Calculated properties

Compound & Case & Functional & Remark & Result \\
\hline
the aqueous cleavage of the Si-O bond of Si(OH)2-O in the ring Si(OH)2O(SiH2O)2 (a cluster model of strained SiO2) by HF2⁻ with NH4⁺ & 3 further explicit waters, etchant at 1 mol/L, its parts already together, associative path & ωB97M-V/SMD//B3LYP-D4 & this method missed its lab check; the change with temperature is unreliable & maximum Gibbs energy rise from the reactants or any minimum to a later transition state at 80 °C 66.6 kJ/mol; per-bond log10 TST rate (rate in s⁻¹) for 1 M preassociated etchant at T = 80 °C 3.0 \\
cleavage of the Ti–O bond by aqueous OH⁻ in the Ti(OH)$_{3}$-OTi(OH)$_{3}$ cluster model of TiO$_{2}$ & 1 M etchant, no further explicit water, hydrolysis & ωB97M-V/SMD//B3LYP-D4 & this method missed its lab check; the change with temperature is unreliable; the metal has fewer neighbors than in many solids, so may react far more easily than its film; the metal may hold too few waters; with so few waters the barrier may be far off; ωB97M-V's barriers on metals are below measured ones; forms with a further bridge, which can be much lower, were left out & maximum Gibbs energy rise from the reactants or any minimum to a later transition state at 80 °C 31.4 kJ/mol; decadic logarithm of the Eyring–Polanyi rate per bond in s⁻¹ at 80 °C with etchant at 1 mol dm⁻³ 8.2 \\
aqueous cleavage of the Sn-O bond of Sn(OH)3-OSn(OH)2CH3 (a cluster model of a tin-oxo resist) by H2O2 (keeping its O-O bond) & with 3 extra explicit water molecules and 1 M etchant, route where the new group first attaches to the metal & ωB97M-V/SMD//B3LYP-D4 & this method missed its lab check; the change with temperature is unreliable; the metal has fewer neighbors than in many solids, so may react far more easily than its film; the metal may hold too few waters; ωB97M-V's barriers on metals are below measured ones; forms with a further bridge, which can be much lower, were left out & maximum Gibbs energy rise from the reactants or any minimum to a later transition state at 80 °C 47.2 kJ/mol; decadic logarithm of the Eyring–Polanyi rate per bond in s⁻¹ at 80 °C with etchant at 1 mol dm⁻³ 5.9 \\
the aqueous oxidation of the Ge-Si bond of Ge(SiH3)2(OH)-SiH3 (a cluster model of SiGe) by H2SO5 & 3 further explicit waters, etchant at 1 mol/L, its parts already together, one-step oxidation & ωB97M-V/SMD//B3LYP-D4 & this method missed its lab check; the change with temperature is unreliable; ωB97M-V's barriers for Ge and SiGe are far above those from measured etch rates & maximum Gibbs energy rise from the reactants or any minimum to a later transition state at 80 °C 88.0 kJ/mol; per-bond log10 TST rate (rate in s⁻¹) for 1 M preassociated etchant at T = 80 °C -0.2; maximum Gibbs energy rise from the reactants or any minimum to a later transition state at 130 °C 97.8 kJ/mol; per-bond log10 TST rate (rate in s⁻¹) for 1 M preassociated etchant at T = 130 °C 0.3 \\